Ta₂VC₂ [R3̄m, rhombohedral] / DFT-PBEsol / density: 12.42 g cm⁻³ / energy relative to competing phases: 69 meV per atom / total DOS at the Fermi energy: 0.34 per eV per atom
NaCuHf2Se5 [Cmcm] / r2SCAN+rVV10 / density: 6.74 g cm⁻³ / energy relative to competing phases: -4 meV per atom / E_coh: 4.91 eV per atom
PbTb₂I₂ [P3̄m1, trigonal] / r2SCAN+rVV10 / density: 7.27 g cm⁻³ / energy relative to competing phases: -30 meV per atom
Mg4Mo2O9 [C2/c] / r2SCAN+rVV10 / density: 4.56 g cm⁻³ / energy relative to competing phases: 77 meV per atom / E_coh: 5.59 eV per atom